Computed values

Calculations on W3Te5O [Cm] with rVV10 yield a direction-averaged hole mass mh (harmonic mean) of 0.928 m₀, a Hill-averaged shear modulus GH of 22.29 GPa, an E_Hill of 56.49 GPa and a VRH Poisson's ratio of 0.267.
Calculations on Na2AgTlCl6 [R3] with hybrid DFT (HSE06) yield a calculated E_gap of 2.34 eV.